AgAuSn4Bi6 (P1) / N12 (remark: doubtful: it includes the strain energy of another functional's geometry) / enthalpy of mixing ΔH_mix from the Cc end members AgSn₂Bi₃ and AuSn₂Bi₃ 0.212 meV/atom